Calculated properties

At the PBE level, beta-ReO2 shows a net spin moment of 0.00 μ_B/atom.
According to r²SCAN, AgSH (space group P212121) has a net spin moment of 0.00 μ_B/atom.
At the PBE level, Gd2EuSe4 (space group I-42d, tetragonal) shows a net spin moment of 1.00 μ_B/atom.
At the PBE level, ScNiGa (space group Pnma) shows a net spin moment of 0.00 μ_B/atom.